Simulation summary

## bare Cu(100) slab, surface Cu atom (bonded to 8 Cu, and to C and Al of the adsorbate; 0.2 Å above the adsorbate-free surface's top heavy atom) beside the adsorbed product of the step AlMe3 → AlMe2* + Me*, coverage 0.99 × 10¹⁴ cm⁻²
r2SCAN on r2SCAN+rVV10 geometries results
remark: the product may have lower forms
ground-state Bader charge of Cu: 0.06 e
final-state Bader charge of Cu, including the core-hole charge: 0.57 e

## bare Cu$_{2}$O (111) substrate, surface Cu atom (bonded to O, and to N of the adsorbate; 0.4 Å below the adsorbate-free surface's top heavy atom; one of 2 alike) beside intact adsorbed HfCp(NMe2)3, coverage 0.81 × 10¹⁴ cm⁻²
r2SCAN on r2SCAN+rVV10 geometries results
remark: another termination may be more stable; the surface is metastable, as it has a lower form; partly dissociated, with a bond stretched by over 18%
ground-state Bader charge of Cu: 0.51 e
final-state Bader charge of Cu, including the core-hole charge: 1.07 e
highest minus lowest initial-state Cu 2p3/2 core-level shift (CLS) among like atoms: 0.07 eV